Crystal, Space group, System, Method, Result
NbPtS2Se2, Imm2, -, DFT-HSE06, computed band gap 0.00 eV
MoN2Ti, P-3m1, in the unit cell of WMoN2, PW91, density of states N(E) averaged over approximately EF ± 0.2 eV 0.258 states/eV per atom; mean carrier speed at the Fermi energy 3.629 10⁵ m/s
OPb, -, "freestanding sheet, strained +1% along both in-plane axes", MACE-MPA-0 (machine-learned potential), lowest optical-branch frequency at the BZ center (negative for an imaginary mode) 72.78 cm⁻¹
CdTe, -, sheared by +3% between the [110] and [001] axes, SevenNet-0 (machine-learned potential), E_strain 1.402 meV/atom; shearing stress 0.410 GPa
AsLiO2, R-3m, -, DFT-PBE, K0 96 GPa
Li2Pd7Pt7, Cm, (010)-plane biaxial strain: +1.6%, DFT-PBE, largest Li–ligand distance in the first coordination shell 2.851 Å; (010) out-of-plane strain -1.199 %
B5GaN3P3, P3m1, external pressure of 3 GPa, DFT (LDA), computed band gap 0.00 eV
TiCo2Ni, P4/mmm, -, DFT (LDA), density of states N(E) averaged over approximately EF ± 0.2 eV 1.138 states/eV per atom; mean carrier speed at the Fermi energy 2.194 10⁵ m/s; near-EF spin polarization -23.85 %; largest atomic spin magnetic moment 0.687 μB